Calculated properties

| formula | system | theory | remark | result |
|---|---|---|---|---|
| free-standing (001) slab of polar orthorhombic (Pca21) ZrO₂ with 6 cation layers | polar axis c, with 2 × (O added as a peroxide) on each face per 27 Å² cell, faces named by its polarization as cut | one-shot HSE06 on r²SCAN+rVV10 orbitals and geometries | not checked against measurements; the film left that phase as it relaxed, and what it became depends on the search; rough, as the bare film leaves this phase | reaction energy per O added to the bare film as a peroxide from O₂ (negative if favourable) 0.429 eV |
| freestanding (101)-oriented tetragonal Hf₀.₅Zr₀.₅O₂ (P42/nmc) thin film with a thickness of 5 cation layers | indexed using lattice parameters 3.6, 3.6 and 5.2 Å, alternating planes of hafnium and zirconium, uptake of 1 HCl per 45 Å² cell on each face | r²SCAN on r²SCAN+rVV10 geometries | not checked against measurements; the bare film is only metastable | adsorption energy per HCl relative to the bare film (negative if favorable) -2.015 eV |
| a free-standing (100) film of 6 cation layers cut from antipolar orthorhombic (Pbca) HfO2 | indexed on a 10.0 × 5.2 × 5.0 Å cell, with 2 × (O added as a peroxide) on each face per 26 Å² cell | r²SCAN+rVV10 | not checked against measurements; the bare film is only metastable | reaction energy per O added to the bare film as a peroxide from O₂ (negative if favourable) 0.042 eV; ionization energy shift with respect to the bare film (referenced to the bulk band edge, average of both faces) 1.07 eV |
| 10-cation-layer free-standing (110) slab of NaCl-type GaN (Fm-3m) | (2×2) surface cell of 50 Å², 3 H₂O adsorbed per side | LDA on r²SCAN+rVV10 geometries | the same calculation in r2SCAN+rVV10 missed its lab check; the film's outer layers changed phase; the bare film is only metastable | adsorption energy per H₂O relative to the bare film (negative if favorable) -3.885 eV |
| (001)-cut slab of θ-Al₂O₃ (C2/m) with 6 cationic layers and vacuum on both sides | 2×1 slab with H₂O adsorbed on both sides, 2 per 34 Å² on each, indexed to a 11.8 × 2.9 × 5.6 Å cell | LDA on r²SCAN+rVV10 geometries | the same calculation in r2SCAN+rVV10 missed its lab check | adsorption energy per H₂O relative to the bare film (negative if favorable) -2.788 eV |